DFT results

Crystal & System & Functional & Remark & Result \\
\hline
NH$_3$ on an a-Al$_2$O$_3$ slab with a surface density of 7.2 F per nm² & molecularly adsorbed at 0.90 per nm² & r2SCAN+rVV10 & one small patch, and a learned potential made the glass; the surface is metastable, as it has a lower form; a bond of the surface opens & shortest bond from adsorbate N to surface Al 2.00 Å; largest change in N-H bond length on adsorption 0.011 Å \\
CH$_3$CNCH$_2$(ads) on Al-terminated CuAl$_2$(001), θ phase & - & rev-vdW-DF2 & - & shortest bond from adsorbate N to surface Al 2.00 Å; shortest bond from adsorbate C to surface Al 2.07 Å; longest C-H bond length within the adsorbate 1.11 Å; longest C-N bond length within the adsorbate 1.42 Å; C-C bond length within the adsorbate 1.52 Å \\
N(CH$_3$)$_2$/Al$_3$Ti(110) (Al-terminated) & - & rev-vdW-DF2 & - & shortest bond from adsorbate N to surface Al 2.01 Å; C-H bond length within the adsorbate 1.10 Å; C-N bond length within the adsorbate 1.48 Å \\
benzotriazole adsorbed on bare NiAl(110) & molecularly adsorbed at 1.08 per nm² & r2SCAN+rVV10 & - & shortest bond from adsorbate N to surface Al 2.01 Å; shortest bond from adsorbate N to surface Ni 1.91 Å; largest change in N-N bond length on adsorption 0.041 Å \\